crystal, symmetry, case, method, remark, result
NiSi, Pnma, "free-standing (010) nanofilm (thickness 1.17 nm), 7 atomic layers, with 3.5 O atoms/nm² adsorbed in an ordered layer on the top face", r2SCAN, -, separation of atomic planes 1 and 2 from the top after relaxation 1.584 Å; separation of atomic planes 2 and 3 from the top after relaxation 1.654 Å; separation of atomic planes 3 and 4 from the top after relaxation 1.650 Å
TiC, Fm-3m, "Pt on Ti's site, rich limits set by the pure elements or spontaneous vacancies, ignoring other compounds", PBEsol on r²SCAN geometries, not checked against measurements, dissolution energy of Pt from bulk Pt (Ti-rich) 3.35 eV; dissolution energy of Pt from bulk Pt (C-rich) 2.68 eV
gaseous ZnBrI, -, name: bromoiodozinc, B2GP-PLYP-D3(BJ)//ωB97X-D3(BJ), "not checked against measurements; probably a little low, as the bonds to iodine come out too short", vertical first electron affinity 0.38 eV; vertical detachment energy (VDE) of the anion 2.29 eV
"RuAl (CsCl prototype), Σ5 (310)[001] symmetric tilt GB, Ni on Ru site", -, "substituting for Ru 0.6 Å from the boundary plane, one solute atom per 0.84 nm²", r2SCAN, not checked against measurements, impurity segregation energy with respect to a substitutional lattice site in bulk RuAl (negative if bound) 0.73 eV
reaction Ru(C6H6)(chd)* → Ru(cyclo[CH2CHCHCHCHCH])(C6H6)* + H* on Ru(0001) precovered with 10.1 H per nm², -, "1.59 nm² cell, chd: 1,3-cyclohexadiene", optB88-vdW//rev-vdW-DF2, the same calculation in rev-vdW-DF2 missed its lab check on clean surfaces' barriers; the search may have missed a lower arrangement of the layer; any barrier to entering the layer is left out, transition-state energy relative to the gas-phase reactant -0.31 eV
amorphous HfO2 with 6.7 OH per nm², -, "inhibitor layer of ethanol (bound by EtOH + OH* → C2H5O* + H2O), 1.19 nm² cell", ωB97M-V//r²SCAN+rVV10, r2SCAN+rVV10 missed its lab check on layers' densities and losses; one patch of a glass that a learned potential made, "ΔE_rxn per added molecule, 5 → 5.9 nm⁻² -0.01 eV; ΔE_rxn per added molecule, 5.9 → 6.7 nm⁻² 1.06 eV"
the aqueous cleavage of the Si-Si bond of SiH2(SiH3)-SiH3 (a cluster model of silicon) by water (helped by HF), -, "3 further explicit waters, etchant at 1 mol/L, direct path with no adduct", ωB97M-V/SMD//B3LYP-D4, this method missed its lab check, gas-phase ΔE_el part of the activation Gibbs energy at 25 °C 136.8 kJ mol⁻¹; implicit solvation term in ΔG‡ (25 °C) -40.5 kJ mol⁻¹; ΔZPE‡ at 25 °C -5.3 kJ mol⁻¹; thermal correction to ΔH‡ at 25 °C (ZPE not included) 1.6 kJ mol⁻¹; entropic barrier −TΔS‡ at 25 °C 47.2 kJ mol⁻¹
rearranged configuration of the OH-covered amorphous SiO2 surface after exchange of 2.8 OH groups per nm² for F, -, "reaction OH(surface) + HF(g) → F(surface) + H2O(g), 1.45 nm² cell", RPA@PBEsol//r²SCAN+rVV10, not checked against measurements; one patch of a glass that a learned potential made, mean energy change of the reaction on going from zero to this coverage -0.36 eV